Simulation summary

Compound; Space group; Method; Result
cesium rubidium plutonium bromide (Cs2RbPuBr6); P21/c, No. 14; r2SCAN+U; "absolute value of the nuclear quadrupole coupling constant of rubidium 3.04 MHz; highest Rb NQR frequency 1.52 MHz"
Cr-Mn-Pd compound CrMnPd14; P4/mmm, No. 123; r²SCAN; "absolute value of the nuclear quadrupole coupling constant of manganese 2.18 MHz; highest Mn NQR frequency 0.655 MHz"
BaZn3C4O12; R32, No. 155; r²SCAN; "absolute value of the nuclear quadrupole coupling constant of zinc 3.97 MHz; highest Zn NQR frequency 1.18 MHz"
YCaAsS; R3m, No. 160; r²SCAN; "absolute value of the nuclear quadrupole coupling constant of sulfur 2.18 MHz; highest S NQR frequency 1.09 MHz"
LiMgCl3; C2/m; r²SCAN; "absolute value of the nuclear quadrupole coupling constant of magnesium 1.24 MHz; highest Mg NQR frequency 0.365 MHz"
hafnium zirconium niobium nitride (Hf3Zr3NbN8); R-3m, No. 166; r²SCAN; "absolute value of the nuclear quadrupole coupling constant of zirconium 4.24 MHz; highest Zr NQR frequency 1.27 MHz; EFG Vzz (Nb) 0.72 ×10²¹ V/m²; quadrupole asymmetry parameter for niobium 0.00; absolute value of the nuclear quadrupole coupling constant of niobium 5.60 MHz; highest Nb NQR frequency 0.933 MHz"
Pb2BiAlS5; Cmc21; r²SCAN; "absolute value of the nuclear quadrupole coupling constant of aluminum 4.87 MHz; highest Al NQR frequency 1.42 MHz"
C11H17Br2InN4OS; P-1, No. 2; r2SCAN+rVV10; "absolute value of the nuclear quadrupole coupling constant of oxygen 10.8 MHz; highest O NQR frequency 2.98 MHz; EFG Vzz (S) 18.4 ×10²¹ V/m²; quadrupole asymmetry parameter for sulfur 0.39; absolute value of the nuclear quadrupole coupling constant of sulfur 30.8 MHz; highest S NQR frequency 15.8 MHz"
KZnInSe3; P21/m; r2SCAN+rVV10; "absolute value of the nuclear quadrupole coupling constant of zinc 3.68 MHz; highest Zn NQR frequency 1.01 MHz; EFG Vzz (In) 5.76 ×10²¹ V/m²; quadrupole asymmetry parameter for indium 0.20; absolute value of the nuclear quadrupole coupling constant of indium 108 MHz; highest In NQR frequency 17.9 MHz"
titanium tantalum telluride (TiTa2Te4); C2/m, No. 12; r²SCAN; "absolute value of the nuclear quadrupole coupling constant of tantalum 368 MHz; highest Ta NQR frequency 70.5 MHz"
Zr4NbIn3; I4/mcm; r²SCAN; "absolute value of the nuclear quadrupole coupling constant of niobium 24.2 MHz; highest Nb NQR frequency 4.04 MHz"
potassium lutetium vanadium oxide (K3LuV2O8); P-3m1, No. 164; r²SCAN; "absolute value of the nuclear quadrupole coupling constant of vanadium 3.46 MHz; highest V NQR frequency 0.742 MHz"
Zr2At5Cl; Amm2, No. 38; r2SCAN+rVV10; "absolute value of the nuclear quadrupole coupling constant of chlorine 7.70 MHz; highest Cl NQR frequency 3.91 MHz"
bismuth indium aluminum selenide (BiInAl2Se6); C2/c, No. 15; r2SCAN+rVV10; "absolute value of the nuclear quadrupole coupling constant of indium 204 MHz; highest In NQR frequency 34.0 MHz; EFG Vzz (Al) -0.56 ×10²¹ V/m²; quadrupole asymmetry parameter for aluminum 0.74; absolute value of the nuclear quadrupole coupling constant of aluminum 1.97 MHz; highest Al NQR frequency 0.544 MHz"
ZnCuGd2As2O2; P-4m2, No. 115; r²SCAN; "absolute value of the nuclear quadrupole coupling constant of copper 6.45 MHz; highest Cu NQR frequency 3.23 MHz; EFG Vzz (Zn) 0.00 ×10²¹ V/m²; EFG Vzz (As) -8.76 ×10²¹ V/m²; quadrupole asymmetry parameter for arsenic 0.64; absolute value of the nuclear quadrupole coupling constant of arsenic 65.9 MHz"
C13H10Cl2N2O; C2/c; r2SCAN+rVV10; "absolute value of the nuclear quadrupole coupling constant of nitrogen 4.41 MHz; highest N NQR frequency 3.64 MHz; EFG Vzz (Cl) 34.7 ×10²¹ V/m²; quadrupole asymmetry parameter for chlorine 0.13; absolute value of the nuclear quadrupole coupling constant of chlorine 68.6 MHz; highest Cl NQR frequency 34.4 MHz"